Simulation summary

Formula & System & Theory & Remark & Result \\
\hline
In-Ga-Zn oxide (amorphous, 1:2:1 metal atomic ratio) & O atom (bonded to 1 In and 2 Ga; 3.09 Å from the defect) at an O vacancy (charge 0; the missing O was bonded to 2 In and 1 Ga; nearest metals Zn at 1.5 Å, Ga at 1.8 Å, In at 2.2 Å, In at 2.4 Å and In at 3.7 Å) & HSE06 on r2SCAN geometries & such values missed their lab check; a learned potential made the glass & quadrupole coupling C_Q of ¹⁷O 6.02 MHz \\
amorphous In-Ga-Zn oxide (In:Ga:Zn = 1:4:1) & O atom (bonded to 2 In and 1 Ga at 1.84 to 2.10 Å), defect-free, quenched sample 3 & r2SCAN with semicore states & such values missed their lab check; a learned potential made the glass & quadrupole coupling C_Q of ¹⁷O 4.96 MHz \\
amorphous Ga-Zn oxide (Ga:Zn = 2:1) & O atom (bonded to 1 Ga and 2 Zn; 3.93 Å from the defect) at interstitial H (charge -1; as H on metal; nearest metals Ga at 1.6 Å, Zn at 2.1 Å, Zn at 2.8 Å, Ga at 2.9 Å and Zn at 3.5 Å) & HSE06 on r2SCAN geometries & such values missed their lab check; a learned potential made the glass; usually not the lowest form at this charge; includes a lasting rearrangement of the glass & quadrupole coupling C_Q of ¹⁷O 5.57 MHz \\
In-Ga-Zn oxide (amorphous, 1:1:4 metal atomic ratio) & O atom (bonded to 1 Ga and 2 Zn; 3.24 Å from the defect) at interstitial H (charge +1; as a hydroxyl; nearest metals Zn at 2.4 Å, In at 2.5 Å, Zn at 2.5 Å, In at 2.6 Å and Zn at 2.7 Å) & r2SCAN meta-GGA & such values missed their lab check; a learned potential made the glass; includes a lasting rearrangement of the glass & quadrupole coupling C_Q of ¹⁷O 4.74 MHz; field-gradient asymmetry η 0.67 \\
In-Ga-Zn oxide (amorphous, 4:1:1 metal atomic ratio) & O atom (bonded to 3 In and 1 Ga; 3.45 Å from the defect) at an O vacancy (charge 0; the missing O was bonded to 3 In and 2 Zn; nearest metals In at 1.5 Å, In at 2.3 Å, In at 2.4 Å, Zn at 2.4 Å and Zn at 2.5 Å) & LAK on r2SCAN geometries & such values missed their lab check; a learned potential made the glass & quadrupole coupling C_Q of ¹⁷O -1.44 MHz \\
amorphous In-Ga oxide (In:Ga = 3:1) & O atom (bonded to 1 In and 2 Ga at 1.85 to 2.18 Å), defect-free, quenched sample 7 & LAK on r2SCAN geometries & such values missed their lab check; a learned potential made the glass & quadrupole coupling C_Q of ¹⁷O -4.94 MHz \\
amorphous In-Ga-Zn oxide (In:Ga:Zn = 10:1:1) & O atom (bonded to 4 In; 3.34 Å from the defect) at an O vacancy (charge 0; the missing O was bonded to 4 In; nearest metals In at 1.7 Å, In at 2.0 Å, In at 2.5 Å, In at 2.9 Å and Zn at 3.7 Å) & HSE06 on r2SCAN geometries & such values missed their lab check; a learned potential made the glass; the sign means little, as η is near 1 & quadrupole coupling C_Q of ¹⁷O 2.55 MHz \\
amorphous In-Zn mixed oxide with a molar In-to-Zn ratio of 1:1 & O atom (bonded to 2 In and 2 Zn; 2.77 Å from the defect) at an O vacancy with one H 2.0 Å away (charge -1; as H on metal; the missing O was bonded to 1 In and 3 Zn; the metals nearest to the vacant site are In at 1.6 Å, Zn at 1.9 Å, Zn at 2.1 Å, Zn at 2.6 Å and Zn at 3.3 Å) & HSE06 on r2SCAN geometries & such values missed their lab check; a learned potential made the glass; it may ionize in a larger cell; metals trap two of the electrons, and in HSE06 such forms are almost never as stable as charge +1; the sign means little, as η is near 1 & quadrupole coupling C_Q of ¹⁷O 1.45 MHz \\
amorphous InGaZnO4 of low density (5.53 g/cm³) & O atom (bonded to 1 In and 2 Ga; 3.46 Å from the defect) at an O vacancy with one H 2.5 Å away (charge -1; as H on metal; the missing O was bonded to 4 In; the metals nearest to the vacant site are In at 1.9 Å, In at 2.0 Å, In at 2.5 Å, In at 2.7 Å and Ga at 3.6 Å) & r2SCAN meta-GGA & such values missed their lab check; a learned potential made the glass; metals trap two of the electrons, and in HSE06 such forms are almost never as stable as charge +1; includes a lasting rearrangement of the glass & quadrupole coupling C_Q of ¹⁷O 5.84 MHz; field-gradient asymmetry η 0.21 \\
In-Ga-Zn oxide (amorphous, 2:1:1 metal atomic ratio) & O atom (bonded to 1 In and 2 Ga at 1.80 to 2.20 Å), defect-free, melt-quenched sample 8 & LAK on r2SCAN geometries & such values missed their lab check; a learned potential made the glass; the sign means little, as η is near 1 & quadrupole coupling C_Q of ¹⁷O 4.49 MHz \\
amorphous In-Ga mixed oxide with a molar In-to-Ga ratio of 1:2 & O atom (bonded to 1 In and 2 Ga; 3.92 Å from the defect) at interstitial H (charge +1; as a hydroxyl; nearest metals Ga at 2.4 Å, In at 2.8 Å, Ga at 2.8 Å, In at 3.0 Å and Ga at 3.1 Å) & LAK on r2SCAN geometries & such values missed their lab check; a learned potential made the glass & quadrupole coupling C_Q of ¹⁷O 4.38 MHz \\
amorphous Ga-Zn mixed oxide with a molar Ga-to-Zn ratio of 1:5 & O atom (bonded to 1 Ga and 3 Zn; 3.10 Å from the defect) at interstitial H (charge -1; as H on metal; nearest metals Zn at 1.7 Å, Zn at 1.7 Å, Ga at 2.9 Å, Zn at 3.2 Å and Zn at 3.2 Å) & HSE06 on r2SCAN geometries & such values missed their lab check; a learned potential made the glass; usually not the lowest form at this charge & quadrupole coupling C_Q of ¹⁷O 1.04 MHz \\
amorphous In2O3 & O atom (bonded to 4 In; 3.06 Å from the defect) at interstitial H (charge +1; as a hydroxyl; nearest metals In at 2.6 Å, In at 2.7 Å, In at 2.7 Å, In at 2.9 Å and In at 2.9 Å) & LAK on r2SCAN geometries & such values missed their lab check; a learned potential made the glass & quadrupole coupling C_Q of ¹⁷O -2.67 MHz \\
In-Ga-Zn oxide (amorphous, 2:1:3 metal atomic ratio) & O atom (bonded to 4 Zn; 2.64 Å from the defect) at interstitial H (charge -1; as H on metal; nearest metals Zn at 1.7 Å, Zn at 1.8 Å, Zn at 1.9 Å, Ga at 3.5 Å and In at 3.5 Å) & HSE06 on r2SCAN geometries & such values missed their lab check; a learned potential made the glass; usually not the lowest form at this charge; includes a lasting rearrangement of the glass & quadrupole coupling C_Q of ¹⁷O 2.30 MHz \\
In-Ga-Zn oxide (amorphous, 1:3:2 metal atomic ratio) & O atom (bonded to 2 Ga and 1 Zn; 2.85 Å from the defect) at interstitial H (charge -1; as H on metal; nearest metals Ga at 1.6 Å, Zn at 2.3 Å, Zn at 2.4 Å, Ga at 2.7 Å and Zn at 3.1 Å) & HSE06 on r2SCAN geometries & such values missed their lab check; a learned potential made the glass; usually not the lowest form at this charge; the sign means little, as η is near 1 & quadrupole coupling C_Q of ¹⁷O -4.25 MHz \\
amorphous Ga-Zn oxide (Ga:Zn = 5:1) & O atom (bonded to 3 Ga; 3.36 Å from the defect) at an O vacancy holding two H (charge 0; as two H on metals; the missing O was bonded to 3 Ga; nearest metals Ga at 1.7 Å, Ga at 1.9 Å, Ga at 2.3 Å, Ga at 3.3 Å and Ga at 3.4 Å) & LAK on r2SCAN geometries & such values missed their lab check; a learned potential made the glass & quadrupole coupling C_Q of ¹⁷O 5.37 MHz \\